Crystal; Symmetry; System; Functional; Remark; Result
trigonal Sn2CuPd; P-3m1; -; DFT-r2SCAN; -; cell volume per atom 19 Å^3/atom
Ba3ScTi2O9; P-3m1; -; DFT-r2SCAN; -; formation energy from the elements -3.3 eV per atom
monoclinic SnSc6Se5; C2/m; Ta_Sc (site 1 of 2), site fraction 1/24; DFT-r2SCAN; -; density of electronic states g(E) within roughly 0.4 eV on either side of the Fermi level 0.513 states/eV per atom
tetragonal Zn3La2Ba(110) surface; P4/mmm; d_slab = 10.7 Å; DFT-r2SCAN; -; γ_surf 0.7 J/m²
monoclinic AlAg2(100) surface; C2/c; d_slab = 10.6 Å; DFT-PBEsol; -; density of electronic states g(E) within roughly 0.2 eV on either side of the Fermi level 0.242 states/eV per atom
tetragonal Al2RhTa; P4/mmm; W_Ta, site fraction 1/8; MS0; doubtful: it includes the strain energy of another functional's geometry; energy of substitution 0.8 eV
Ta2AuAl; P4mm; (110) surface, 6.0 Å film; DFT-PBEsol; doubtful; density of electronic states g(E) within roughly 0.2 eV on either side of the Fermi level 0.697 states/eV per atom
HfNb2Mo; P4/mmm; Pb substituting for Nb, 1 in 16; r2SCAN+rVV10; -; energy of substitution 0.5 eV